With RPBE//r2SCAN+rVV10, we obtain for the removal of one surface atom as GeH3(g) on Si0.5Ge0.5(100)-(2×1), with one H on each dimer atom, after adsorbing 4.9 HCl per nm² (1.23 nm² cell) (remark: not checked against measurements; a rebuilt layer, which a real surface needn't reach; an upper bound; one random arrangement of the alloy) an energy cost of removal at the easiest site found, with any ligands abstracted from the surface of 1.95 eV.
With rev-vdW-DF2//r2SCAN+rVV10, we obtain for the removal of one surface atom as GeH3(g) on Ge(111) terminated with 1 ML H (one per top Ge atom) and carrying an extra 6.4 H/nm² (periodic surface cell, 1.25 nm² in area) (remark: not checked against measurements; a rebuilt layer, which a real surface needn't reach; an upper bound) an energy cost of removal at the easiest site found, with any ligands abstracted from the surface of 2.63 eV.